PBE gives β-silicon nitride (P63/m, #176) (+4.5% [11-20] uniaxial strain) an applied uniaxial stress (σ > 0 for tension) of 14.39 GPa.
PBE predicts that stage-1 rubidium graphite (+2.4% [010] uniaxial strain) has an applied uniaxial stress (σ > 0 for tension) of 12.86 GPa.
PBEsol gives fcc copper (+0.8% [111] uniaxial strain) (remark: doubtful) an applied uniaxial stress (σ > 0 for tension) of 1.362 GPa.
PBEsol gives LaCu2Si2 (I4/mmm) (+4.5% uniaxial strain along [110], other dimensions held) (remark: doubtful) an applied uniaxial stress (σ > 0 for tension) of 7.297 GPa.
PBEsol predicts that Fe3Co3Pt2 (Pmmm) (+2.25% uniaxial strain along [100]) (remark: doubtful) has an applied uniaxial stress (σ > 0 for tension) of 3.652 GPa.
LDA predicts that Ge2SiN4 (Pm, #6) (+2% [010] uniaxial strain) has an applied uniaxial stress (σ > 0 for tension) of 8.006 GPa.
PBE predicts that PbGe3Si2N8 (Pm) (-2.4% uniaxial strain along [010]) has an applied uniaxial stress (σ > 0 for tension) of -8.533 GPa.
PBE gives NbScSrBaO6 (P4/nmm, #129) ([110] axis strained by -3.6%, remaining dimensions unchanged) an applied uniaxial stress (σ > 0 for tension) of -12.79 GPa.
LDA predicts that ordered Si0.125Ge0.875 (P3m1, #156) (-4.5% [0001] uniaxial strain) has an applied uniaxial stress (σ > 0 for tension) of -7.282 GPa.
PBEsol predicts that intermetallic Co3NiCu (R3m, #160) (-1.6% [0001] uniaxial strain) (remark: doubtful) has an applied uniaxial stress (σ > 0 for tension) of -5.917 GPa.
PBE+D3(BJ) gives HfF2I2 (Cmmm, #65) (+1.6% [100] uniaxial strain) an applied uniaxial stress (σ > 0 for tension) of 2.024 GPa.
r2SCAN predicts that Ge2BiSb3Te8 (Cm, #8) (-1.5% [010] uniaxial strain) (remark: doubtful: the cells may differ in a second way, such as a distortion that only some of them made, so their differences needn't come from the stated change) has an applied uniaxial stress (σ > 0 for tension) of -0.787 GPa.
PBE gives Cu2HgAgLa4Sb8 (I-42m, #121) ([001] axis strained by -3%, remaining dimensions unchanged) an applied uniaxial stress (σ > 0 for tension) of -2.583 GPa.
PBEsol predicts that the potassium tantalum niobium oxide K3TaNb2O9 (P4mm, #99) ([110] axis strained by +3%, remaining dimensions unchanged) has an applied uniaxial stress (σ > 0 for tension) of 9.488 GPa.
PBEsol gives ytterbium dihydride (Pnma, #62) (+2% [100] uniaxial strain) (remark: doubtful) an applied uniaxial stress (σ > 0 for tension) of 1.455 GPa.
PET-OMat-S (machine-learned potential) gives intermetallic Co2PtPd (Cmmm, #65) ([001] axis strained by +2%, remaining dimensions unchanged) an applied uniaxial stress (σ > 0 for tension) of 6.035 GPa.